| Formula | Space group | Case | Method | Remark | E_rel (reference: Cm ordering, 29% unlike pairs) [meV atom⁻¹] |
|---|---|---|---|---|---|
| Sc2InGaO6 | P1 | P1 order with 57% unlike pairs | PBE | doubtful: the cells may differ in a second way, such as a distortion that only some of them made, so their differences needn't come from the stated change | -9.908 |